First-principles data

The reaction GeCl2(g) + Cl* → GeCl3* (insertion in a surface bond) at a surface Ge atom on Cl/Ge(001)-(2×1) (2.56 nm² surface cell) was studied in r²SCAN+rVV10, where its d(Ge-Ge) of the new bond, product equals 2.44 angstrom and its length of the newly formed Ge-Cl bond in the product equals 2.17 angstrom.